Computed values

crystal; symmetry; method; result
Pd6MgY; P4/mmm, no. 123; r2SCAN; "mean Y Bader volume 13.0 Å3; mean Mg Bader volume 5.5 Å3; mean Pd Bader volume 18.5 Å3"
TaFeO4; Pna21, no. 33; r²SCAN+U; "mean Fe Bader volume 7.7 Å3; mean Ta Bader volume 9.0 Å3; mean O Bader volume 12.2 Å3"
BaMo6Se6; P-6; r2SCAN; "mean Ba Bader volume 26.7 Å3; mean Mo Bader volume 14.7 Å3; mean Se Bader volume 31.9 Å3"
RuFeSrGe2; I-4m2, no. 119; r2SCAN; "mean Sr Bader volume 17.8 Å3; mean Fe Bader volume 13.8 Å3; mean Ru Bader volume 20.2 Å3; mean Ge Bader volume 20.9 Å3"